LDA gives a (010)-oriented surface of BiNbO4 (C2/c) (11.2 Å film) (remark: doubtful: it includes the strain energy of another functional's geometry) a surface energy γ of 1.17 J m-2. vdW-DF2 gives the (11-20) surface of CuGeAsSe (R3m) (5.9 Å film) (remark: doubtful: it includes the strain energy of another functional's geometry) a surface energy γ of 0.53 J m-2. WC predicts that a (100)-oriented surface of La3CoBi (I4/mcm) (7.4 Å film) (remark: doubtful: it includes the strain energy of another functional's geometry) has a surface energy γ of 0.97 J m-2. SOGGA gives a (110)-oriented surface of TaCoNiAl (F-43m) (8.3 Å film) (remark: doubtful: it includes the strain energy of another functional's geometry) a surface energy γ of 2.38 J m-2. PBEsol predicts that a (100)-oriented surface of Mg2ZnO3 (Cmc21) (14.7 Å film) has a surface energy γ of 1.44 J m-2. PBEsol gives the (100) surface of SrPdAuAs2 (P4/nmm) (8.9 Å film) a surface energy γ of 0.81 J m-2. PBEsol predicts that a (110)-oriented surface of Y2AgSe (Cmcm) (7.8 Å film) has a surface energy γ of 1.24 J m-2. PBEsol gives the (110) surface of Ru4IrNiAl4 (P4mm) (6.2 Å film) a surface energy γ of 2.48 J m-2. r2SCAN gives the (100) surface of Ga2SbS4 (I4/m) (3.6 Å film) a surface energy γ of 0.42 J m-2. PBEsol gives a (100)-oriented surface of RuIr4 (I4/m) (12.1 Å film) a surface energy γ of 3.76 J m-2. AM05 predicts that a (100)-oriented surface of Ta2WB2 (P4/mbm) (12.1 Å film) (remark: doubtful: it includes the strain energy of another functional's geometry) has a surface energy γ of 4.21 J m-2. PET-MAD-S 1.6 (machine-learned potential) gives a (110)-oriented surface of CaMgLaAg (P4mm) (10.6 Å film) a surface energy γ of 0.73 J m-2. r²SCAN+SOC gives a (100)-oriented surface of BaPdO3 (C2/m) (9.7 Å film) a surface energy γ of 0.51 J m-2. EAM (force field) predicts that a (100)-oriented surface of TiTa2W2Mo4 (C2/m) (12.8 Å film) has a surface energy γ of 2.66 J m-2. r2SCAN predicts that a (110)-oriented surface of CaAuZn3 (Cmcm) (15.3 Å film) has a surface energy γ of 0.81 J m-2. PET-OMAD-S (machine-learned potential) predicts that a (110)-oriented surface of Ca4Mg (I4/m) (20.3 Å film) has a surface energy γ of 0.42 J m-2. HSE12s gives a (110)-oriented surface of TaTcIrAl (F-43m) (8.7 Å film) (remark: doubtful: it includes the strain energy of another functional's geometry) a surface energy γ of 3.23 J m-2. HSEsol predicts that a (001)-oriented surface of MgRhIn2 (Cmcm) (12.6 Å film) (remark: doubtful: it includes the strain energy of another functional's geometry) has a surface energy γ of 1.18 J m-2. PET-OMat-S (machine-learned potential) predicts that a (001)-oriented surface of TiNb2Si6 (C222) (19.7 Å film) has a surface energy γ of 1.87 J m-2. PBEsol predicts that a (11-20)-oriented surface of Li4SrBi2 (R-3m) (4.8 Å film) has a surface energy γ of 0.57 J m-2. PBEsol gives a (001)-oriented surface of LaCuGe2 (Cmcm) (8.4 Å film) a surface energy γ of 1.09 J m-2. PBEsol gives the (100) surface of La4Ag3Sn (I4/mmm) (8.1 Å film) a surface energy γ of 0.84 J m-2. r2SCAN gives a (110)-oriented surface of RhPdGa (I4mm) (12.3 Å film) a surface energy γ of 1.57 J m-2. r2SCAN predicts that a (010)-oriented surface of HfPtSi (P21/m) (3.9 Å film) has a surface energy γ of 2.22 J m-2.